Calculated properties

compound & symmetry & system & method & result \\
\hline
BaCaSeTe & Cm & - & DFT-r2SCAN & hole conductivity effective mass (directional harmonic mean) 0.448 m_e; energy relative to the R3m ordering 11.95 meV/atom \\
Sn3Ge5Se8 & Cm & Cm order with 25% unlike pairs & DFT-r2SCAN & theoretical band-gap energy 0.90 eV \\